First-principles data

Ba2AgAuAs2 (P-6m2)
functional: DFT (PBEsol)
formation energy: -0.88 eV per atom

Sn2HfGeO8 (Cmm2)
functional: GAM
remark: doubtful: it includes the strain energy of another functional's geometry
formation energy: -1.84 eV per atom

Hg7Se4Te3 (R3m)
functional: SCAN+rVV10
remark: doubtful: it includes the strain energy of another functional's geometry
formation energy: -0.04 eV per atom

GeHgSeTe (P-6m2)
functional: rVV10
formation energy: 0.04 eV per atom

Sn3NbS2Se3 (P3m1)
functional: HSE06 hybrid DFT
remark: doubtful: it includes the strain energy of another functional's geometry
formation energy: -0.34 eV per atom

Cu4RhSc (F-43m)
functional: r2SCAN meta-GGA
formation energy: -0.29 eV per atom

SiGeN2O (P21)
functional: DFT (PBEsol)
formation energy: -1.17 eV per atom

CuSr2Si (R3m)
functional: r2SCAN meta-GGA
formation energy: -0.35 eV per atom

Mo2BP (P63/mmc)
functional: AM05
formation energy: -0.48 eV per atom

Sr4As2ClBr (P2/m)
functional: HSE06 hybrid DFT
formation energy: -1.80 eV per atom

InCu3Pd2 (P-62m)
functional: HSE06 hybrid DFT
remark: doubtful: it includes the strain energy of another functional's geometry
formation energy: -0.29 eV per atom

Cs3OI (Pm-3m)
functional: DFT (PBEsol)
formation energy: -1.31 eV per atom

SrSiO3 (P212121)
functional: DFT (PBEsol)
formation energy: -3.05 eV per atom
lab value: SrSiO3 (C2/c): formation enthalpy = -371.2 kcal/mol (single crystal, 298 K)

Hg2Cd2MgSe5 (Imm2)
functional: DFT-LDA
remark: doubtful: it includes the strain energy of another functional's geometry
formation energy: -0.52 eV per atom

Sn4Rh4CaSr3 (I4mm)
functional: SevenNet-l3i5 (machine-learned potential)
formation energy: -0.68 eV per atom

Mo5Ti (P-3m1)
functional: HSE06 hybrid DFT
formation energy: -0.09 eV per atom

MgLiN3O6 (R3m)
functional: DFT-LDA
remark: doubtful: it includes the strain energy of another functional's geometry
formation energy: -1.22 eV per atom

Zr2SnSe3Te3 (Cm)
functional: r2SCAN+rVV10
formation energy: -0.92 eV per atom

AuTi6As2 (P-62m)
functional: DFT-LDA
formation energy: -0.69 eV per atom

Co4TiGe3 (I4/mmm)
functional: SOGGA
formation energy: -0.38 eV per atom

Sr3GeO5 (P-43m)
functional: DFT (PBEsol)
formation energy: -2.57 eV per atom

GaCu2Ag (P4/mmm)
functional: r2SCAN-L
formation energy: 0.03 eV per atom

SnNb5 (Cmmm)
functional: HSE06 hybrid DFT
formation energy: -0.17 eV per atom

Zr2Ru3Si (P-3m1)
functional: HSE06 hybrid DFT
remark: doubtful: it includes the strain energy of another functional's geometry
formation energy: -0.93 eV per atom